## Nb lattice-matched in-plane to an Ru(0001) substrate
rev-vdW-DF2 results
remark: the same calculation in r2SCAN+rVV10 missed its lab check on wetting
differential formation energy per atom of monolayer 1, unstrained bulk metal reference (wetting if negative): 0.10 eV
incremental formation energy per atom of layer 2 vs. unstrained bulk metal: 0.27 eV
incremental formation energy per atom of layer 3 vs. unstrained bulk metal: 0.39 eV
formation energy of the first monolayer per unit area, from the bulk metal and the bare substrate: 0.26 J/m2
energy per film atom to move the first monolayer from on top of the substrate to just below its top layer: -0.01 eV

## Pt lattice-matched in-plane to an Rh(110) substrate
rev-vdW-DF2 results
remark: the same calculation in r2SCAN+rVV10 missed its lab check on wetting
differential formation energy per atom of monolayer 1, unstrained bulk metal reference (wetting if negative): -0.33 eV
incremental formation energy per atom of layer 2 vs. unstrained bulk metal: -0.06 eV
incremental formation energy per atom of layer 3 vs. unstrained bulk metal: 0.06 eV
formation energy of the first monolayer per unit area, from the bulk metal and the bare substrate: -0.51 J/m2
energy per film atom to move the first monolayer from on top of the substrate to just below its top layer: 0.23 eV